gaseous GaCl(NMe2)2 (name: chlorobis(dimethylamido)gallium) was studied in r2SCAN-D4//ωB97X-D3(BJ) (remark: this method's mean absolute error is over its lab check's limit), where its vertical ionization energy equals 7.45 eV.
gaseous MoCp2Me (name: bis(cyclopentadienyl)(methyl)molybdenum) was studied in PBE0-D3(BJ)//ωB97X-D3(BJ) (remark: not checked against measurements), where its vertical ionization energy equals 5.84 eV, its vertical electron affinity equals 0.41 eV, its adiabatic electron affinity equals 0.66 eV and its anion vertical detachment energy equals 0.77 eV.
gaseous HfH (name: hafnium monohydride) was studied in PBE0-D3(BJ)//ωB97X-D3(BJ) (remark: not checked against measurements; includes a large, rough spin-orbit shift), where its vertical ionization energy equals 6.80 eV and its adiabatic ionization energy equals 6.74 eV.
Within B2GP-PLYP-D3(BJ)//ωB97X-D3(BJ), gaseous ZnEtPh (name: ethyl(phenyl)zinc) (remark: not checked against measurements) is found to have a vertical ionization energy of 8.92 eV and an adiabatic ionization energy of 8.33 eV.
gaseous BaCl (name: barium monochloride) was studied in B2GP-PLYP-D3(BJ)//ωB97X-D3(BJ) (remark: not checked against measurements), where its vertical ionization energy equals 5.00 eV, its adiabatic ionization energy equals 5.00 eV, its vertical electron affinity equals 0.88 eV, its adiabatic electron affinity equals 0.95 eV and its anion vertical detachment energy equals 0.94 eV.
gaseous AuH (name: gold monohydride) was studied in B2GP-PLYP-D3(BJ)//ωB97X-D3(BJ) (remark: not checked against measurements), where its vertical ionization energy equals 10.15 eV, its adiabatic ionization energy equals 10.15 eV, its vertical electron affinity equals 0.64 eV, its adiabatic electron affinity equals 0.68 eV and its anion vertical detachment energy equals 0.78 eV.
Within ωB97M-V//ωB97X-D3(BJ), gaseous 4-CF3C6H4NH2 (name: 4-(trifluoromethyl)aniline) is found to have a vertical ionization energy of 8.36 eV and an adiabatic ionization energy of 8.04 eV.
Within CCSD(T)//ωB97X-D3(BJ), gaseous AlH2(NH2) (name: amidodihydridoaluminium) is found to have a vertical ionization energy of 10.15 eV.